PdPtSi in P3m1, [11̄00], [0001] shear strain component = +3% / DFT-PBE / mean NN distance 2.435 Å / shortest bond length from Pt to its first coordination sphere 2.409 Å / distance from platinum to the furthest atom in its first coordination sphere 2.497 Å
BClN₂Sr₂ in R3̄m, in the unit cell of Sr₂BN₂Br / DFT-PBEsol / mean NN distance 2.050 Å / ⟨dNN⟩ (Cl site, 6-fold coordination) 3.219 Å
AgAuMg₂ in Pmm2, in the unit cell of AuAgCd₂ / DFT-PBEsol / mean NN distance 2.850 Å / ⟨dNN⟩ (Mg site, 12-fold coordination) 2.991 Å
AlMn₇Sc₄ in P3̄m1, uniaxial strain ∥ [112̄0]: -3%, transverse dimensions constant / DFT (r2SCAN) / mean NN distance 2.505 Å / shortest bond length from Mn to its first coordination sphere 2.292 Å / distance from manganese to the furthest atom in its first coordination sphere 3.020 Å
MoSSe, 2D form, ε_biax = +2% in plane / DFT-PBEsol / mean NN distance 2.444 Å / thickness d from the bottommost to the topmost atom 3.455 Å / shortest bond length from S to its first coordination sphere 2.395 Å / distance from sulfur to the furthest atom in its first coordination sphere 2.410 Å
Hf₂NbO₈Ti in Cmm2, [001], [100] shear strain component = +1.5% / DFT (LDA) / mean NN distance 1.993 Å / shortest bond length from Nb to its first coordination sphere 1.970 Å / distance from niobium to the furthest atom in its first coordination sphere 2.026 Å
Hf₄S₅Se₃, 2D form, ε_biax = +1.2% in plane / DFT-PBEsol / mean NN distance 2.569 Å / thickness d from the bottommost to the topmost atom 3.209 Å / shortest bond length from Se to its first coordination sphere 2.660 Å / distance from selenium to the furthest atom in its first coordination sphere 2.675 Å
Mg₂N₄SiSn in I4̄, under biaxial strain of +1.5% in the (100) plane, other dimensions fixed / DFT-PBE / mean NN distance 1.913 Å / shortest bond length from Si to its first coordination sphere 1.787 Å / distance from silicon to the furthest atom in its first coordination sphere 1.788 Å
Al₆VZr in P4/mmm, [110], [001] shear strain component = +1.5% / DFT-PBEsol / mean NN distance 2.740 Å / shortest bond length from Zr to its first coordination sphere 2.845 Å / distance from zirconium to the furthest atom in its first coordination sphere 2.911 Å
Cd₃STe₂ in I4̄m2, under biaxial strain of +2% in the (100) plane, other dimensions fixed / DFT-PBE / mean NN distance 2.760 Å / shortest bond length from S to its first coordination sphere 2.653 Å / distance from sulfur to the furthest atom in its first coordination sphere 2.672 Å
BiKO₆Ti₂ in Fm3̄m, in the unit cell of KBiHf₂O₆ / DFT (r2SCAN) / mean NN distance 2.223 Å / ⟨dNN⟩ (Ti site, 6-fold coordination) 2.053 Å
CTa in P6̄m2, in the unit cell of TaN / DFT-PBE / mean NN distance 2.238 Å / ⟨dNN⟩ (C site, 6-fold coordination) 2.238 Å